We ran r2SCAN+SOC on the Ag₂Ba(112̄0) surface in P6/mmm, hexagonal (t_film = 9.6 Å) (remark: doubtful: it includes the strain energy of another functional's geometry) and found that its surface energy is 0.68 J/m².